DFT results

Calculations on a nanosheet of Nb2O5 (P21/m) (1 layer) with optB88-vdW yield a cleaving energy of 0.64 J/m².

Calculations on a nanosheet of HO2Sc (Cmc21) (1 layer) with rev-vdW-DF2 yield a cleaving energy of 0.79 J/m².

With rev-vdW-DF2, we obtain for a sheet of Ge2SSe (P21/m) (3 layers) a cleaving energy of 0.51 J/m².

Calculations on a nanosheet of PtS3Se3Sn2 (Cm) (2 layers) with r2SCAN+rVV10 yield a cleaving energy of 0.30 J/m².